Computed values

## ULiNaF$_6$ (P4$_2$nm)
r2SCAN+U results
saturation magnetic polarisation J$_s$: 0.18 T

## V$_4$C$_2$PS (P$\bar{6}$m2)
r2SCAN results
saturation magnetic polarisation J$_s$: 0.021 T
spin polarization ratio at the Fermi level: 3 %

## CrCa$_2$O$_4$Cl (Pbcm)
r2SCAN+U results
saturation magnetic polarisation J$_s$: 0.096 T

## Pu$_3$SrRb$_2$O$_{12}$ (P$\bar{1}$)
r2SCAN results
saturation magnetic polarisation J$_s$: 0.077 T

## CsCdMnCl6 (C2)
r2SCAN+U+rVV10 results
saturation magnetic polarisation J$_s$: 0.16 T

## Ag$_3$CeBr$_8$ (R$\bar{3}$m)
r2SCAN+rVV10 results
saturation magnetic polarisation J$_s$: 0.034 T
spin polarization ratio at the Fermi level: -90 %

## VUSr$_2$S$_6$ (P$\bar{1}$)
r2SCAN results
saturation magnetic polarisation J$_s$: 0.15 T

## Au$_2$Pd$_5$Ni$_2$ (P$\bar{1}$)
r2SCAN results
saturation magnetic polarisation J$_s$: 0.27 T
spin polarization ratio at the Fermi level: -53 %

## L12 PdCo$_3$
r2SCAN results
saturation magnetic polarisation J$_s$: 1.48 T
spin polarization ratio at the Fermi level: -62 %

## K2NaZnF6 (Fm-3m)
r2SCAN results
saturation magnetic polarisation J$_s$: 0.083 T
spin polarization ratio at the Fermi level: -100 %

## Co4Pt (Imma)
r2SCAN results
saturation magnetic polarisation J$_s$: 1.57 T
spin polarization ratio at the Fermi level: -59 %

## AgSc$_3$C (R$\bar{3}$c)
r2SCAN results
saturation magnetic polarisation J$_s$: 0.077 T
spin polarization ratio at the Fermi level: 0.0 %

## UCdNa$_2$Br$_8$ (P2/m)
r2SCAN+U results
saturation magnetic polarisation J$_s$: 0.060 T

## MoAmSr$_2$O$_6$ (P2$_1$/c)
r2SCAN+U results
saturation magnetic polarisation J$_s$: 0.57 T

## NpP2BrO8 (P-1)
r2SCAN results
saturation magnetic polarisation J$_s$: 0.12 T

## Ni$_9$MnVNb (R3m)
r2SCAN results
saturation magnetic polarisation J$_s$: 0.44 T
spin polarization ratio at the Fermi level: 68 %

## CoLa$_2$RbO$_5$ (P4/mbm)
r2SCAN+U results
saturation magnetic polarisation J$_s$: 0.17 T

## Ir$_2$Ru$_2$Ni (C2/c)
r2SCAN results
saturation magnetic polarisation J$_s$: 0.14 T
spin polarization ratio at the Fermi level: -2 %

## Tl3YNp2Te6 (C2/m)
r2SCAN+rVV10 results
saturation magnetic polarisation J$_s$: 0.22 T

## KPuO(PO4) (C2/c)
r2SCAN+U results
saturation magnetic polarisation J$_s$: 0.38 T

## Sc$_2$Y (Cmcm)
r2SCAN results
saturation magnetic polarisation J$_s$: 0.28 T
spin polarization ratio at the Fermi level: -14 %

## CaGd4ON4 (I4/m)
r2SCAN results
saturation magnetic polarisation J$_s$: 2.15 T

## TiCr$_2$LiO$_6$ (P1)
r2SCAN+U results
saturation magnetic polarisation J$_s$: 0.60 T

## Np$_3$YK$_4$Se$_8$ (R$\bar{3}$m)
r2SCAN+rVV10 results
saturation magnetic polarisation J$_s$: 0.29 T